Calculated properties

HSE12s predicts that a slab model of the (100) surface of K$_2$PdS$_2$ (t ≈ 9 Å, outermost K atoms replaced with Na) has a calculated band gap E$_g$ of 0.00 eV. HSE06 predicts that a tetragonal Sc$_2$SbTe(110) slab (P4/mmm) (5.8-Å-thick slab) (remark: doubtful) has an E$_{vac}$ − E$_F$ of 3.66 eV. HSE06+D3(BJ) predicts that NbMo2Se6 (Cm) has an average DOS within approximately ±0.2 eV of the Fermi level of 0.304 states/eV per atom. MACE-MPA-0 (machine-learned potential) gives a Sb atom occupying a Ge lattice site (SbGe) (4-fold site) in orthorhombic germanium monosulfide (GeS) (Amm2) (substitution level 1/12) (remark: doubtful: it includes the strain energy of another functional's geometry) a substitutional energy of 0.23 eV. optB88-vdW predicts that a tetragonal MgIn$_2$Ga(110) slab (I$\bar{4}$m2) (8.8-Å-thick slab) has an average DOS within approximately ±0.2 eV of the Fermi level of 0.478 states/eV per atom. rev-vdW-DF2 predicts that a two-dimensional structure of monoclinic GeSb$_2$SeTe$_3$ (Pm) (2-layer stack) (remark: doubtful) has an E$_{vac}$ − E$_F$ of 5.51 eV. PBEsol predicts that tetragonal Pt$_2$CuAl (P4/mmm) has a lattice parameter a of 3.943 Å and a c-axis length of 3.501 Å. HSE06 gives tetragonal LaSc$_2$O$_4$ (I4$_1$/amd) an average DOS within approximately ±0.4 eV of the Fermi level of 0.330 states/eV per atom. r2SCAN+rVV10 gives a Cd atom occupying a Fe lattice site (CdFe) in monoclinic La$_2$FeAlO$_6$ (C2/m) (substitution level 1/4) (remark: not the ground state) a total spin moment m$_s$ of the cell of 14 Bohr magnetons and a largest local magnetic moment (spin contribution) of 4.025 Bohr magnetons. HSE06 gives a Ta atom occupying a Co lattice site (TaCo) in B2 cobalt monosilicide (substitution level 1/16) (remark: doubtful) a substitutional energy of 1.95 eV. r²SCAN predicts that a monoclinic K$_2$SnBr$_4$(100) slab (C2/m) (12.4-Å-thick slab) has an E$_{vac}$ − E$_{VBM}$ of 6.50 eV. N12 gives the (010) surface of WMoGe2Si2 (Amm2) (6.9 Å film) (remark: doubtful: it includes the strain energy of another functional's geometry) a surface energy of 2.33 J/m2. rev-vdW-DF2 predicts that a neutral Sn antisite on the Pd site (SnPd) (site 1 of 3) in orthorhombic Pd$_5$Sn (Cmmm) (in the palladium-rich limit, using a cell of 36 atoms) (remark: doubtful: it includes the strain energy of another functional's geometry) has a formation energy of 2.01 eV. TASK predicts that monoclinic W$_2$P$_3$ (C2/m) has an average DOS within approximately ±0.4 eV of the Fermi level of 0.300 states/eV per atom. r²SCAN predicts that a sheet of Hf2TiS5Se has an E$_{vac}$ − E$_{VBM}$ of 6.32 eV. r2SCAN+rVV10 gives a neutral vacant O site (VO) (3-fold site) in tetragonal SrTa$_2$Nb$_2$O$_6$ (P4/mmm) (33 atoms per supercell) an average DOS within approximately ±0.4 eV of the Fermi level of 0.245 states/eV per atom. HSE06+D3(BJ) predicts that a neutral vacant Hf site (VHf) (next to 6 Te) in trigonal Hf$_2$TaSe$_3$Te$_3$ (P3m1) (36 atoms per supercell) has an average DOS within approximately ±0.4 eV of the Fermi level of 0.367 states/eV per atom. r²SCAN gives a slab model of the (100) surface of YbCuSb$_2$ (approximately 13 Å thick) an average DOS within approximately ±0.2 eV of the Fermi level of 1.111 states/eV per atom. MACE-MPA-0 (machine-learned potential) gives a tetragonal SrLa$_2$Sn$_2$(100) slab (P4/mbm) (9.0-Å-thick slab) a surface energy of 0.78 J/m2. r2SCAN+SOC predicts that S substituting for Se (site 2 of 3) in NiV2Se6 (C2/m) (1 in 18) has an average DOS within approximately ±0.4 eV of the Fermi level of 0.300 states/eV per atom. HSE06 predicts that Mn5CuGe2 (Amm2) (remark: doubtful) has an enthalpy of mixing ΔH$_{mix}$ from the P63/mmc end members Mn$_3$Ge and Cu$_3$Ge of -18.47 meV/atom. r²SCAN gives Zr4C2O (P-1) an average DOS within approximately ±0.4 eV of the Fermi level of 0.321 states/eV per atom. MACE-MPA-0 (machine-learned potential) predicts that tetragonal Rh$_4$NiIn$_5$ (P4/mmm) has a softest optical mode frequency at q = 0 (negative if unstable) of 49.01 1/cm. r²SCAN predicts that monoclinic SnSi$_{10}$C (Pm) has a lattice parameter a of 6.607 Å, a unit-cell parameter b of 3.763 Å and a c-axis length of 9.283 Å.